First-principles data

PBE0 gives ordered AlTa0.5Nb0.5O4 (Cm, no. 8) (remark: doubtful: it includes the strain energy of another functional's geometry) a ΔH_mix relative to AlTaO4 (Cmc21) and AlNbO4 (Cmc21) of 1.788 meV atom⁻¹.